Calculated properties

ordered HgSe0.6Te0.4 (Imm2) by r²SCAN → formation energy from the elements -0.21 eV/atom
intermetallic TiRh2Al (Fm-3m) by TM → formation energy from the elements -0.97 eV/atom
tantalum carbide (P6_3/mmc), started as NiAs type by PET-MAD-S 1.6 (machine-learned potential) → formation energy from the elements -0.37 eV/atom; vs observed: TaC (Fm-3m): formation enthalpy = -146.4 kJ/mol (single crystal, 298 K)
intermetallic CoPd3 (P4/nmm) by HSE06 (remark: doubtful: it includes the strain energy of another functional's geometry) → formation energy from the elements -0.07 eV/atom
Bi6TeO12 (R-3) by PBEsol → formation energy from the elements -1.29 eV/atom
ordered Sc0.5Ga0.5Y3N4 (P3m1) by LDA → formation energy from the elements -1.71 eV/atom
Ti3GeO (Pm-3m) by SevenNet-0 (machine-learned potential) → formation energy from the elements -1.44 eV/atom
C10H18Br2N4S2Sn (P-1) by LDA (remark: doubtful: it includes the strain energy of another functional's geometry) → formation energy from the elements -0.28 eV/atom
BiAlO3 (bismuth aluminum oxide) (P2_1/m) by r²SCAN+D3(BJ) → formation energy from the elements -2.31 eV/atom
LiUFe4As4 (lithium uranium iron arsenide) (Cmmm) by PBEsol → formation energy from the elements -0.34 eV/atom
La2SeO5 (Aem2) by r²SCAN+D3(BJ) → formation energy from the elements -2.78 eV/atom
Ti2Ir3Ni2Al3 (P4mm) by r²SCAN → formation energy from the elements -0.86 eV/atom
SnZnO2 (tin zinc oxide) (P4mm) by rev-vdW-DF2 → formation energy from the elements -1.29 eV/atom
ScZn2SbO6 (R3) by RPA@r²SCAN (remark: doubtful: it includes the strain energy of another functional's geometry) → formation energy from the elements -2.24 eV/atom
intermetallic NiAu5Ag2 (I4/mmm) by PBEsol → formation energy from the elements 0.00 eV/atom
LiTaS3 (lithium tantalum sulfide) (R3c) by r²SCAN → formation energy from the elements -1.16 eV/atom